DFT results

[B3LYP-D4/C-PCM] first intermediate in the aqueous cleavage of the In-O bond of In(OH)2(H2O)-OZn(OH)(H2O)2 (a cluster model of an oxide of In, Ga, Zn or Sn, such as IGZO or ITO) by F⁻, 3 further explicit waters, etchant at 1 mol/L, a path on which the metal first binds the new group; at this point: with the bond whole and a new group other than water on the metal: r(In–O_leaving) = 2.241 Å, d(In–F) of the new bond = 2.114 Å, bond angle between the newly attached and departing groups = 174 deg